Computed values

tetragonal GaCrSnO6 (P4_2nm, No. 102), (100) facet, 3 O termination above GaCrSn, from the bulk band edges
functional: DFT-r2SCAN
IP: 7.14 eV